Crystal, Space group, System, Theory, Remark, Result
tugtupite (Na4BeAlSi4O12Cl), -, electrons, HSE06 with spin–orbit coupling, -, Seebeck coefficient at 300 K (doping 1e+18 per cm³) -406 μV/K; Seebeck coefficient at 300 K (doping 1e+19 per cm³) -215 μV/K; Seebeck coefficient at 300 K (doping 1e+20 per cm³) -70 μV/K
Cu2SiTe2Se, Cmc21, electrons, HSE06 with spin–orbit coupling, -, Seebeck coefficient at 300 K (doping 1e+18 per cm³) -503 μV/K; Seebeck coefficient at 300 K (doping 1e+19 per cm³) -308 μV/K; Seebeck coefficient at 300 K (doping 1e+20 per cm³) -137 μV/K; Seebeck coefficient at 300 K (doping 1e+21 per cm³) -40 μV/K
BiAs3S6, P21/m, holes, HSE06 with spin–orbit coupling, -, Seebeck coefficient at 300 K (doping 1e+18 per cm³) 577 μV/K; Seebeck coefficient at 300 K (doping 1e+19 per cm³) 380 μV/K; Seebeck coefficient at 300 K (doping 1e+20 per cm³) 189 μV/K; Seebeck coefficient at 300 K (doping 1e+21 per cm³) 28 μV/K
ZnGaAsS, R3m, electrons, HSE06 with spin–orbit coupling, -, Seebeck coefficient at 300 K (doping 1e+18 per cm³) -243 μV/K; Seebeck coefficient at 300 K (doping 1e+19 per cm³) -88 μV/K; Seebeck coefficient at 300 K (doping 1e+20 per cm³) -37 μV/K
Li7TaO6, R3, electrons, HSE06 with spin–orbit coupling, -, Seebeck coefficient at 300 K (doping 1e+18 per cm³) -800 μV/K; Seebeck coefficient at 300 K (doping 1e+19 per cm³) -602 μV/K; Seebeck coefficient at 300 K (doping 1e+20 per cm³) -403 μV/K; Seebeck coefficient at 300 K (doping 1e+21 per cm³) -204 μV/K
SrCaYBiO6, P-1, electrons, r2SCAN with spin–orbit coupling, -, Seebeck coefficient at 300 K (doping 1e+18 per cm³) -472 μV/K; Seebeck coefficient at 300 K (doping 1e+19 per cm³) -281 μV/K; Seebeck coefficient at 300 K (doping 1e+20 per cm³) -133 μV/K; Seebeck coefficient at 300 K (doping 1e+21 per cm³) -54 μV/K
Ti(TeO3)2, P21/c, electrons, HSE06 with spin–orbit coupling, -, Seebeck coefficient at 300 K (doping 1e+18 per cm³) -477 μV/K; Seebeck coefficient at 300 K (doping 1e+19 per cm³) -283 μV/K; Seebeck coefficient at 300 K (doping 1e+20 per cm³) -128 μV/K; Seebeck coefficient at 300 K (doping 1e+21 per cm³) -81 μV/K
NaAl(PO4)F, C2/c, electrons, HSE06 with spin–orbit coupling, -, Seebeck coefficient at 300 K (doping 1e+18 per cm³) -398 μV/K; Seebeck coefficient at 300 K (doping 1e+19 per cm³) -207 μV/K; Seebeck coefficient at 300 K (doping 1e+20 per cm³) -65 μV/K
TeO3, Pnma, electrons, HSE06 with spin–orbit coupling, -, Seebeck coefficient at 300 K (doping 1e+18 per cm³) -426 μV/K; Seebeck coefficient at 300 K (doping 1e+19 per cm³) -234 μV/K; Seebeck coefficient at 300 K (doping 1e+20 per cm³) -82 μV/K
YSc5N6, C2/m, electrons, HSE06 with spin–orbit coupling, -, Seebeck coefficient at 300 K (doping 1e+18 per cm³) -453 μV/K; Seebeck coefficient at 300 K (doping 1e+19 per cm³) -259 μV/K; Seebeck coefficient at 300 K (doping 1e+20 per cm³) -96 μV/K; Seebeck coefficient at 300 K (doping 1e+21 per cm³) -23 μV/K
Cu6TaVS8, P-4m2, electrons, HSE06 with spin–orbit coupling, -, Seebeck coefficient at 300 K (doping 1e+18 per cm³) -564 μV/K; Seebeck coefficient at 300 K (doping 1e+19 per cm³) -368 μV/K; Seebeck coefficient at 300 K (doping 1e+20 per cm³) -182 μV/K; Seebeck coefficient at 300 K (doping 1e+21 per cm³) -77 μV/K
rhombohedral LaAlO3, R-3c, holes, HSE06 with spin–orbit coupling, -, Seebeck coefficient at 300 K (doping 1e+18 per cm³) 732 μV/K; Seebeck coefficient at 300 K (doping 1e+19 per cm³) 534 μV/K; Seebeck coefficient at 300 K (doping 1e+20 per cm³) 338 μV/K; Seebeck coefficient at 300 K (doping 1e+21 per cm³) 161 μV/K
Sr2IrTaO6, C2/m, electrons, HSE06 with spin–orbit coupling, -, Seebeck coefficient at 300 K (doping 1e+18 per cm³) -574 μV/K; Seebeck coefficient at 300 K (doping 1e+19 per cm³) -380 μV/K; Seebeck coefficient at 300 K (doping 1e+20 per cm³) -203 μV/K; Seebeck coefficient at 300 K (doping 1e+21 per cm³) -51 μV/K
K2Mg(H2P2O7)2·2H2O, P-1, holes, r2SCAN with spin–orbit coupling, "The holes are so heavy that they may hop rather than move in bands, which the calculation assumes", Seebeck coefficient at 300 K (doping 1e+18 per cm³) 779 μV/K; Seebeck coefficient at 300 K (doping 1e+19 per cm³) 580 μV/K; Seebeck coefficient at 300 K (doping 1e+20 per cm³) 382 μV/K; Seebeck coefficient at 300 K (doping 1e+21 per cm³) 179 μV/K
Rb3TlO3, P21/c, electrons, HSE06 with spin–orbit coupling, -, Seebeck coefficient at 300 K (doping 1e+18 per cm³) -393 μV/K; Seebeck coefficient at 300 K (doping 1e+19 per cm³) -204 μV/K; Seebeck coefficient at 300 K (doping 1e+20 per cm³) -65 μV/K
BaY2MgO5, Immm, holes, r2SCAN with spin–orbit coupling, -, Seebeck coefficient at 300 K (doping 1e+18 per cm³) 750 μV/K; Seebeck coefficient at 300 K (doping 1e+19 per cm³) 552 μV/K; Seebeck coefficient at 300 K (doping 1e+20 per cm³) 354 μV/K; Seebeck coefficient at 300 K (doping 1e+21 per cm³) 160 μV/K